Computed values

1. pseudomorphic Mo on Pd(110): DFT (PBEsol) (remark: the same calculation in r2SCAN+rVV10 missed its lab check on wetting) ΔE per atom for adding monolayer 1 from unstrained bulk metal (< 0 for wetting) 0.76 eV, ΔE per atom for adding monolayer 2 from unstrained bulk metal 0.05 eV, ΔE per atom for adding monolayer 3 from unstrained bulk metal 0.37 eV, difference in surface energy between the 1 ML-covered and clean substrate, film atoms referenced to the bulk metal 1.15 J/m², E_b per atom at 1 ML vs. free atoms (positive = bound) 6.36 eV, overlayer-to-subsurface energy difference per atom, E_sub − E_surf, for the first ML capped by one substrate layer -0.99 eV
2. pseudomorphic Ag overlayer on clean TiC(100): rev-vdW-DF2 (remark: the same calculation in r2SCAN+rVV10 missed its lab check on wetting) ΔE per atom for adding monolayer 1 from unstrained bulk metal (< 0 for wetting) 0.42 eV, ΔE per atom for adding monolayer 2 from unstrained bulk metal -0.37 eV, ΔE per atom for adding monolayer 3 from unstrained bulk metal 0.07 eV, difference in surface energy between the 1 ML-covered and clean substrate, film atoms referenced to the bulk metal 0.72 J/m², E_b per atom at 1 ML vs. free atoms (positive = bound) 2.35 eV
3. fully strained (unrelaxed in-plane) epitaxial Nb layer on Mo(110): DFT (PBEsol) (remark: the same calculation in r2SCAN+rVV10 missed its lab check on wetting) ΔE per atom for adding monolayer 1 from unstrained bulk metal (< 0 for wetting) -0.38 eV, ΔE per atom for adding monolayer 2 from unstrained bulk metal -0.06 eV, ΔE per atom for adding monolayer 3 from unstrained bulk metal 0.03 eV, difference in surface energy between the 1 ML-covered and clean substrate, film atoms referenced to the bulk metal -0.87 J/m², overlayer-to-subsurface energy difference per atom, E_sub − E_surf, for the first ML capped by one substrate layer 0.17 eV
4. pseudomorphic Al on bare ZrN(100): DFT (PBEsol) (remark: the same calculation in r2SCAN+rVV10 missed its lab check on wetting) ΔE per atom for adding monolayer 1 from unstrained bulk metal (< 0 for wetting) 0.06 eV, ΔE per atom for adding monolayer 2 from unstrained bulk metal 0.13 eV, ΔE per atom for adding monolayer 3 from unstrained bulk metal 0.18 eV, difference in surface energy between the 1 ML-covered and clean substrate, film atoms referenced to the bulk metal 0.10 J/m², E_b per atom at 1 ML vs. free atoms (positive = bound) 3.75 eV